rev-vdW-DF2 predicts that the sublimation 1/2 Al2(C6H14NO)2(Me)4(s) → AlC8H20NO(g) (C6H14NO has SMILES CC(C)N([O-])C(C)C) (molecular crystal, space group P-1, 1 formula unit per primitive cell) (remark: this method missed its lab check on differences between like compounds; this functional's sublimation energies depend on the pseudopotentials) has a static sublimation energy without vibrational contributions of 146.8 kJ mol⁻¹ and a subl. enthalpy (298 K) of 141.8 kJ mol⁻¹.
DD-PBE0 on HSE06 geometries predicts that Sb on Y's site in cubic Y2O3 (Ia-3) (charge -3, spin 1/2, on the Y site with 6 O at a mean 2.28 Å, about C2 symmetry, nucleus: O with 1 Sb at 2.15 Å and 3 Y at 2.15 to 2.18 Å, 2.15 Å from the atom with the most spin, mean of 2 alike) (remark: this charge is never the stable one) has an isotropic ¹⁷O HFCC of -24.5 MHz, an electron–nuclear dipolar coupling constant T for ¹⁷O (A∥ = A_iso + 2T) of -13.1 MHz, an eQV_zz/h at the ¹⁷O nucleus of -2.21 MHz and an integrated spin magnetization in the atom's Voronoi volume of 0.091 electrons.
RPBE//r2SCAN+rVV10 predicts that the reaction HfCl3* → HfCl2* + Cl* (further dissociation; following HfCl4 → HfCl3* + Cl*; the grafted Hf is bonded to one N of the surface) on bare cubic TaN(100), distorted (1.54 nm² cell) (remark: not checked against measurements; its electronic state is in doubt; the ideal slab's distortion is peculiar to this cell) has an activation barrier of 0.56 eV and a reverse barrier of 0.02 eV.
r2SCAN on r2SCAN+rVV10 geometries predicts that a Si atom (in F2Si; bonded to 2 F, and to O and Si of the surface) of reacted SiF2 (turned into F2HOSi (with OH from the slab, on Si)) on Si(100)-(2×1):H,OH with one of each on every dimer and all OH along the same edge of the row (coverage 0.85 per nm²) (remark: the surface is metastable, as it has a lower form; other products may be lower) has a ground-state q_Bader(Si) of 2.29 e, a final-state partial charge on Si from Bader analysis, including the charge of the core hole of 2.13 e and a Bader electrons gained by the adsorbate upon core-hole creation (overestimates the charge transfer) of 0.93.
r2SCAN molecular dynamics gives one impact of a neutral 50 eV Ar atom on amorphous Al2O3 bearing F, in a rearranged configuration (incident along the normal, on a line that passes 0.41 Å from Al 1.6 Å below the top and 1.94 Å from O 0.8 Å below the top, slab at 0 K) (remark: not checked against measurements; one trajectory, not a mean; a learned potential made the glass) a final count N_broken of broken slab bonds of 0.00.
ωB97M-V/SMD//B3LYP-D4 predicts that the aqueous cleavage of the Si-O bond of Si(OH)2-O in the ring Si(OH)2O(SiH2O) (a cluster model of strained SiO2) by two HF (3 further explicit waters, etchant at 1 mol/L, its parts already together, an alternative to the lowest path found, associative path) (remark: this method missed its lab check) has a ΔG‡ at 25 °C (maximum rise in G from the reactants or any prior minimum) of 38.4 kJ mol⁻¹.
DD-RSH-CAM + a hydrogenic model with r2SCAN's band mass gives F on O's site in α-SnO (P4/nmm) (remark: an unsure finite-size correction; the host's gap may be too wide; this method missed its lab check) an ε(0/+) − Ev of 0.55 eV.
a mean-field microkinetic model on optB88-vdW//rev-vdW-DF2 (worse than guessing on published processes) predicts that a thermal ALD process for TiSi2 with a TiCl4 dose, then a SiH2Cl2 dose, on Si/Ti-terminated C54-TiSi2(131) (cell axes a < b < c) (doses: 10 Pa for 2 s then 100 Pa for 10 s, with 5 s purges) (remark: this model missed its lab check; some by-products' volatility is assumed; saturation is unsure, as dense layers rebuild the surface; no growth of TiSi2; that may be false, as this functional puts deposition too far uphill) has a net areal density of Si atoms added per cycle at 100 °C of 0.00 atoms/nm², a net areal density of Ti atoms added per cycle at 100 °C of 0.00 atoms/nm², a net areal density of Si atoms added per cycle at 200 °C of 0.00 atoms/nm², a net areal density of Ti atoms added per cycle at 200 °C of 0.00 atoms/nm², a net areal density of Si atoms added per cycle at 300 °C of 0.00 atoms/nm² and a net areal density of Ti atoms added per cycle at 300 °C of 0.00 atoms/nm².